{"compound": "vacant O site in amorphous In–Ga–Zn oxide (In:Ga:Zn = 2:1:2)", "system": "N = 161 atoms, sample 1, E_F − E_CBM = 0, with respect to ½O2", "method": "DD-PBE0", "remark": "a learned potential made the glass; not checked against measurements", "formation energy at the most stable site (charge +2) [eV]": 2.46, "formation energy at the most stable site (charge 0) [eV]": 2.69}
{"compound": "O vacancy in amorphous In–Ga–O with a cation ratio In:Ga of 1:2", "system": "N = 180 atoms, sample 2, E_F − E_CBM = 0, with respect to ½O2", "method": "DD-PBE0", "remark": "a learned potential made the glass; not checked against measurements; corrected for the glass's own relaxation", "formation energy at the most stable site (charge +2) [eV]": 3.46}
{"compound": "an O vacancy in amorphous In-Ga-Zn oxide (In:Ga:Zn = 4:1:1)", "system": "mean over samples, Fermi level at the conduction band minimum, against ½O2", "method": "r²SCAN", "remark": "a learned potential made the glass; not checked against measurements", "formation energy at the most stable site (charge +2) [eV]": 1.41, "formation energy at the most stable site (charge 0) [eV]": 2.68}
{"compound": "hydrogen interstitial (H_i) in amorphous In-Ga oxide with In:Ga = 1:5", "system": "N = 180 atoms, sample 6, E_F − E_CBM = 0, with respect to ½H2", "method": "r²SCAN", "remark": "a learned potential made the glass; not checked against measurements; includes a lasting rearrangement of the glass", "formation energy at the most stable site (charge -1, as a hydroxyl beside two trapped electrons) [eV]": 0.31}
{"compound": "hydrogen interstitial (H_i) in amorphous Ga-Zn oxide with Ga:Zn = 1:1", "system": "N = 162 atoms, sample 4, E_F − E_CBM = 0, with respect to ½H2", "method": "r²SCAN", "remark": "a learned potential made the glass; not checked against measurements", "formation energy at the most stable site (charge +1) [eV]": -0.62, "formation energy at the most stable site (charge -1, counting only the hydride at -1) [eV]": 0.36}
{"compound": "hydrogen interstitial (H_i) in a-In-Ga-Zn-O with In:Ga:Zn = 2:1:1", "system": "N = 171 atoms, sample 4, E_F − E_CBM = 0, with respect to ½H2", "method": "DD-PBE0", "remark": "a learned potential made the glass; not checked against measurements", "formation energy at the most stable site (charge +1) [eV]": -0.83, "formation energy at the most stable site (charge -1, counting only the hydride at -1) [eV]": 0.25}
{"compound": "hydrogen interstitial (H_i) in a-In-Ga-Zn-O with In:Ga:Zn = 2:3:1", "system": "N = 174 atoms, sample 3, E_F − E_CBM = 0, with respect to ½H2", "method": "HISS", "remark": "a learned potential made the glass; not checked against measurements", "formation energy at the most stable site (charge +1) [eV]": -0.52, "formation energy at the most stable site (charge -1, counting only the hydride at -1) [eV]": 0.12, "formation energy at the most stable site (charge -1, as a hydroxyl beside two trapped electrons) [eV]": -0.37}
{"compound": "H_i in a melt-quenched a-InGaZnO4 model, dT/dt = -3 K/ps during the quench", "system": "N = 168 atoms, sample 8, E_F − E_CBM = 0, with respect to ½H2", "method": "HSE06 (relaxed in HSE06)", "remark": "a learned potential made the glass; not checked against measurements", "formation energy at the most stable site (charge +1) [eV]": -0.93, "formation energy at the most stable site (charge -1, counting only the hydride at -1) [eV]": 0.60}
{"compound": "hydrogen interstitial (H_i) in a-In-Ga-Zn-O with In:Ga:Zn = 1:3:6", "system": "N = 154 atoms, sample 7, E_F − E_CBM = 0, with respect to ½H2", "method": "HISS", "remark": "a learned potential made the glass; not checked against measurements; includes a lasting rearrangement of the glass", "formation energy at the most stable site (charge -1, as a hydroxyl beside two trapped electrons) [eV]": -0.29}
{"compound": "hydrogen interstitial (H_i) in a-In-Ga-Zn-O with In:Ga:Zn = 3:1:2", "system": "N = 168 atoms, sample 4, E_F − E_CBM = 0, with respect to ½H2", "method": "HSE06 (relaxed in HSE06)", "remark": "a learned potential made the glass; not checked against measurements", "formation energy at the most stable site (charge +1) [eV]": -1.34, "formation energy at the most stable site (charge -1, counting only the hydride at -1) [eV]": 0.85}
{"compound": "O vacancy in amorphous In–Zn–O with a cation ratio In:Zn of 1:5", "system": "N = 150 atoms, sample 1, E_F − E_CBM = 0, with respect to ½O2", "method": "DD-PBE0", "remark": "a learned potential made the glass; not checked against measurements; corrected for the glass's own relaxation", "formation energy at the most stable site (charge +2) [eV]": 2.47}
{"compound": "hydrogen interstitial (H_i) in a-In-Ga-Zn-O with In:Ga:Zn = 1:1:4", "system": "mean over samples, E_F = E_CBM, vs. ½H2", "method": "DD-PBE0", "remark": "a learned potential made the glass; not checked against measurements", "formation energy at the most stable site (charge +1) [eV]": -0.62, "formation energy at the most stable site (charge -1, counting only the hydride at -1) [eV]": 0.19}